the gas-phase reaction InH2(OEt) → InH + EtOH was studied in PBE0-D3(BJ), where its absolute value of the TS imaginary frequency equals 1308 1/cm, its transition-state In-H bond length (bond being broken) equals 1.770 Å, its transition-state In-O bond length (bond being broken) equals 2.174 Å and its O···H separation in the TS structure for the nascent bond equals 1.504 Å. adsorbed MoO$_{2}$(acac) on the molybdenum (321) surface (acac: acetylacetonate) was studied in optB88-vdW//rev-vdW-DF2 (remark: the same calculation in rev-vdW-DF2 missed its lab check), where its energy of formation from Mo(s), CH$_{4}$(g), H$_{2}$O(g) and H$_{2}$(g) equals -0.88 eV.